Formula  Space group  Theory  Result
CeMnNi4  F-43m  DFT (r2SCAN)  Ce 5d PDOS at E_F (states/eV/Ce atom) 0.28; Ce 4f PDOS at E_F (states/eV/Ce atom) 0.75; Mn 3d PDOS at E_F (states/eV/Mn atom) 0.23; Ni 3d PDOS at E_F (states/eV/Ni atom) 0.26
Pd2Pt3Cu2  C2/m  DFT (r2SCAN)  Pd 4d PDOS at E_F (states/eV/Pd atom) 0.97; Pt 5d PDOS at E_F (states/eV/Pt atom) 1.44; Cu 3d PDOS at E_F (states/eV/Cu atom) 0.37
HfZrRhCu  Amm2  DFT (r2SCAN)  Hf 5d PDOS at E_F (states/eV/Hf atom) 0.86; Zr 4d PDOS at E_F (states/eV/Zr atom) 1.28; Rh 4d PDOS at E_F (states/eV/Rh atom) 0.36; Cu 3d PDOS at E_F (states/eV/Cu atom) 0.15
FeV2S4  C2/m  DFT (r2SCAN)  Fe 3d PDOS at E_F (states/eV/Fe atom) 0.51; V 3d PDOS at E_F (states/eV/V atom) 0.22; S 3p PDOS at E_F (states/eV/S atom) 0.039
Nb4Mo2C3As3  C2/c  DFT (r2SCAN)  Nb 4d PDOS at E_F (states/eV/Nb atom) 0.67; Mo 4d PDOS at E_F (states/eV/Mo atom) 1.11; C 2p PDOS at E_F (states/eV/C atom) 0.085; As 4s PDOS at E_F (states/eV/As atom) 0.020; As 4p PDOS at E_F (states/eV/As atom) 0.16
Mo4Fe3  P6/mmm  DFT (r2SCAN)  Mo 4d PDOS at E_F (states/eV/Mo atom) 0.89; Fe 3d PDOS at E_F (states/eV/Fe atom) 0.84
Mg6Sb5  R-3c  r2SCAN+rVV10  Sb 5s PDOS at E_F (states/eV/Sb atom) 0.006; Sb 5p PDOS at E_F (states/eV/Sb atom) 1.19
Zr3Ni2RhAl3  P-62m  DFT (r2SCAN)  Zr 4d PDOS at E_F (states/eV/Zr atom) 0.80; Ni 3d PDOS at E_F (states/eV/Ni atom) 0.41; Rh 4d PDOS at E_F (states/eV/Rh atom) 0.31; Al 3p PDOS at E_F (states/eV/Al atom) 0.35
Ba2Ag3SnSb4  P-4m2  r2SCAN+rVV10  Ba 5d PDOS at E_F (states/eV/Ba atom) 0.12; Ag 4d PDOS at E_F (states/eV/Ag atom) 0.040; Sn 5s PDOS at E_F (states/eV/Sn atom) 0.095; Sn 5p PDOS at E_F (states/eV/Sn atom) 0.23; Sb 5s PDOS at E_F (states/eV/Sb atom) 0.033; Sb 5p PDOS at E_F (states/eV/Sb atom) 0.26
Y6SnP2Se3  C2/m  DFT (r2SCAN)  Y 4d PDOS at E_F (states/eV/Y atom) 0.50; Sn 5s PDOS at E_F (states/eV/Sn atom) 0.003; Sn 5p PDOS at E_F (states/eV/Sn atom) 0.29; P 3p PDOS at E_F (states/eV/P atom) 0.056; Se 4p PDOS at E_F (states/eV/Se atom) 0.074
NiRh3Ir3  P63/m  DFT (r2SCAN)  Ni 3d PDOS at E_F (states/eV/Ni atom) 1.32; Rh 4d PDOS at E_F (states/eV/Rh atom) 1.27; Ir 5d PDOS at E_F (states/eV/Ir atom) 1.15
Y3In3TiSe8  R-3m  r2SCAN+rVV10  Y 4d PDOS at E_F (states/eV/Y atom) 0.052; In 5s PDOS at E_F (states/eV/In atom) 0.019; In 5p PDOS at E_F (states/eV/In atom) 0.011; Ti 3d PDOS at E_F (states/eV/Ti atom) 0.63; Se 4p PDOS at E_F (states/eV/Se atom) 0.019